compound	symmetry	system	theory	remark	result
one Mo adatom on the Rh(111) surface biaxially compressed by 1.5%	-	-	RPBE	the same calculation in r2SCAN+rVV10 missed its lab check on metal adatoms	E_ad, free-atom reference (negative for exothermic adsorption) -4.214 eV
layered hexagonal GaN co-doped with 4.17 cat% Mg and 4.17 cat% Si, held flat	-	σ = 0, single SQS configuration, Ga44Mg2Si2N48	HSE06 on r²SCAN+rVV10 geometries	not checked against measurements	valence band edge relative to the wurtzite VBM, with levels aligned at the anions 0.50 eV; CBM offset from the wurtzite phase with alignment at the anions -0.03 eV
reaction Ta(N(CH3)2)2(NH)* → Ta(N(CH3)2)(NH)* + N(CH3)2* on N-terminated ε-TaN(10-11)	-	-	harmonic transition-state theory on r²SCAN+rVV10//rev-vdW-DF2	the same calculation in rev-vdW-DF2 missed its lab check on barriers	log10 k_f(200 °C) in s⁻¹ 0.0; log10 k_f(300 °C) in s⁻¹ 2.3; log10 k_f(400 °C) in s⁻¹ 4.0; log10 of the reverse rate constant in s⁻¹ at 300 °C, per site at unit coverages 5.9
reaction 8 Al(CH3CH(CH2)CH3)3(g) + 1/2 [Ta(CH3O)5]2(g) → Al3Ta(s) + 5 Al(CH3CH(CH2)CH3)2(CH3O)(g) + 14 CH3C(CH2)CH3(g) + 7 H2(g)	-	-	rev-vdW-DF2	this method missed its lab check, putting depositions too far uphill	reaction energy (electronic) 8.84 eV; Gibbs free energy of reaction at 200 °C and 1 bar partial pressure of each gas -5.80 eV; Gibbs free energy of reaction at 300 °C and 1 bar partial pressure of each gas -8.42 eV; Gibbs free energy of reaction at 400 °C and 1 bar partial pressure of each gas -11.05 eV
wurtzite AlN co-doped with Mg (33.3% of cation sites) and V (16.7% of cation sites)	-	σ = 0, single SQS configuration, Al24Mg16V8N48	HSE06 hybrid DFT	this method missed its lab check	calculated electronic band gap (counting any defect levels) 1.7 eV
beta-Si3N4	P63/m	In on Si's site, charge -3, In relaxed off the site, like an interstitial beside a vacancy, no free-carrier scattering, 1e20 defects/cm³	HSE06 (partly with r²SCAN force constants) + T-matrix and Boltzmann transport	the same calculation in r2SCAN missed its lab check on dopants that give free carriers; the defect's scattering is probably a little low; this method makes the pure crystal's conductivity far too high	average inverse phonon lifetime due to defects at 2 THz 5.1 ns⁻¹; average inverse phonon lifetime due to defects at 3 THz 230 ns⁻¹; average inverse phonon lifetime due to defects at 4 THz 62 ns⁻¹; average inverse phonon lifetime due to defects at 6 THz 150 ns⁻¹; average inverse phonon lifetime due to defects at 8 THz 220 ns⁻¹; average inverse phonon lifetime due to defects at 12 THz 210 ns⁻¹
gas-phase dissociative electron attachment e⁻ + SiH3(OPh) → SiH3 + OPh⁻	-	-	r²SCAN-D4//ωB97X-D3(BJ)	not checked against measurements	E_th (thermochemical, 0 K) 1.47 eV
LiPdAl2	Fm-3m, No. 225	crystal structure from r2SCAN	r²SCAN+SOC + Boltzmann transport with a constant mean free path	the same calculation in r2SCAN missed its lab check	ordinary R_H at 295 K (low-field limit, negative if electron-like) 2.33 ×10⁻¹⁰ m³/C
CuCl2 (001)	-	reaction Cu* + 2 Cl* + PMe3(g) → Cu vacancy + CuCl2(PMe3)(g) at a top Cu atom (originally bonded to 4 Cl), lateral cell area of 1.67 nm²	r²SCAN+rVV10	not checked against measurements; a lower magnetic state may exist	energy change of the overall reaction per etched atom 1.60 eV
gas-phase dissociative ionization e⁻ + GeHEt3 → GeHEt2 + C2H5⁺ + 2 e⁻	-	-	B2GP-PLYP-D3(BJ)//ωB97X-D3(BJ)	not checked against measurements	E_th (thermochemical, 0 K) 11.30 eV
B2 ruthenium monoaluminide	Pm-3m, No. 221	substitutional Cd impurity at the Ru site (Cd_Ru)	RPBE	not checked against measurements	principal value of the isotropic elastic dipole tensor, P (positive = expansive) 8.5 eV
calcium- and oxygen-doped cubic rocksalt Al0.67Sc0.33N (8.33% of cation sites and 8.33% of anion sites, respectively)	-	σ = 0, single SQS configuration, Al28Sc16Ca4N44O4	r²SCAN+rVV10	-	mean Bader charge on Al atoms 2.51 e; mean Bader charge on Sc atoms 1.90 e; mean Bader charge on Ca atoms 1.41 e; mean Bader charge on N atoms -2.27 e; mean Bader charge on O atoms -1.61 e
otherwise bromine-covered silicon (001)-(2×1) surface	-	reaction AsH3(g) → AsH2* + H* (dissociative adsorption) at the two atoms of one dimer (bare Si and bare Si), 2.36 nm² slab cell	HSE06-D3(BJ)//r²SCAN+rVV10	r2SCAN+rVV10 missed its lab check on barriers	activation energy from the adsorbed state 0.57 eV; apparent activation energy (TS relative to the separated reactants) -0.82 eV; reverse reaction barrier 1.92 eV
tricarbonyl(1,3-cyclohexadiene)ruthenium adsorbed on bare Mo(110)	-	non-dissociative adsorption, θ = 0.89 nm⁻²	vdW-DF2	the same calculation in r2SCAN+rVV10 missed its lab check	adsorption energy E_ads (negative = exothermic) -2.62 eV
CoCl2 (10-14)	-	reaction Co(HCOO)* + Cl* + HCOOH(g) → Co(HCOO)2* + HCl(g) at a top Co atom (originally bonded to 5 Cl), lateral cell area of 1.49 nm²	RPBE//r²SCAN+rVV10	not checked against measurements	ligand uptake energy (negative = exothermic) 0.62 eV
decomposition of surface-bound CH2CHCCH2O to surface-bound CHCHCCH2O and hydrogen adatom on Ru(10-11)	-	-	rev-vdW-DF2	not checked against measurements	Δ_rE for separately adsorbed species -0.25 eV
t-phase ZrO2 (space group P42/nmc) with 18.8 cation% Ce	-	σ = 0, single SQS configuration, Zr26Ce6O64	r²SCAN+rVV10	this method missed its lab check	total energy difference with respect to the polar Pca2_1 polymorph -7.9 meV per formula unit
ZnO (zinc monoxide)	P63mc, No. 186	1/3[-12-10](10-10) slip, interlayer distance across the slip plane: 1.87 Å	r2SCAN meta-GGA	-	magnitude of the slip displacement vector 3.236 Å
amorphous Ga-Zn-O with Ga:Zn = 1:2	-	Ga atom (bonded to 4 O; 3.26 Å from the defect) at interstitial H (charge -1; as a hydroxyl; nearest metals Zn at 2.3 Å, Zn at 2.4 Å, Ga at 2.6 Å, Ga at 2.6 Å and Ga at 2.9 Å)	r2SCAN meta-GGA	such values missed their lab check; a learned potential made the glass; metals trap two of the electrons, and in HSE06 such forms are almost never as stable as charge +1	⁷¹Ga quadrupole coupling constant (C_Q) 8.4 MHz; quadrupolar asymmetry 0.82
Pca2₁ HfO2 with 6.25% Ti on the cation sites	-	film orientation (001), biaxial strain -1%, one Hf30Ti2O64 SQS, switching path: uniform, via tetragonal	DFT-LDA	not checked against measurements	polarisation switching barrier 83.9 meV per formula unit; end-point energy difference of the switching path (final minus initial) at fixed dopant arrangement 2.0 meV per formula unit; ½ΔP on switching, c-axis component 60.6 μC/cm²
*SiH2Br → *SiH2 + *Br on C54-TiSi2(111) (Si-terminated)	-	-	harmonic transition-state theory on rev-vdW-DF2	this method missed its lab check on barriers	log10 k_f(200 °C) in s⁻¹ 11.5; log10 k_f(300 °C) in s⁻¹ 11.6; log10 k_f(400 °C) in s⁻¹ 11.7; log10 of the reverse rate constant in s⁻¹ at 300 °C, per site at unit coverages 10.6
bare Ir(111)	-	C atom (in C4MoO4; bonded to O and Mo, and to Ir of the surface) of reacted Mo(CO)6 (split into C4MoO4 (on Ir) and 2 × CO (on Ir)), coverage 0.98 per nm²	r²SCAN on r²SCAN+rVV10 geometries	other products may be lower	initial-state Bader charge of C (no core hole) 0.77 e; QTAIM charge of C in the presence of the core hole, including the hole's charge 0.11 e; number of electrons gained by the adsorbate on core-hole formation from Bader analysis, which overestimates the charge transfer 1.01
beta-Ga2O3	C2/m	Tc on Ga's site, in its lowest form at each charge	HSE06 hybrid DFT	the supercell may bias an open shell's anisotropy; not checked against measurements	formation energy shift per percent of tensile biaxial (001) strain, q = +2, at E_F = E_V -39 meV/%; dE_f/dε (uniaxial stress ∥ [100], tensile ε > 0, q = +2, E_F = E_VBM) 15 meV/%
AlCpI2 adsorbed on Al-terminated γ-TiAl(110)	-	-	detailed balance with unit sticking on rev-vdW-DF2	this method missed its lab check on binding energies; some starts fell apart, so it may be short-lived	desorption rate constant at 200 °C, log10(k/s⁻¹) -2.5; desorption rate constant at 300 °C, log10(k/s⁻¹) 1.0; desorption rate constant at 400 °C, log10(k/s⁻¹) 3.4